First-principles data

compound; space group; functional; unscreened free-electron (Drude) plasma energy [eV]; minimum unscreened plasma energy over polarizations [eV]; lowest plasmon frequency [eV]; plasmonic quality factor −ε_1/ε_2 at 633 nm; solar absorptivity of the opaque material [%]; visible transmittance T_vis at a film thickness of 10 nm [%]
Ni3Rh2B2; C2/m, #12; r²SCAN; 4.03; 3.72; 23.38; 0.37; 35; 25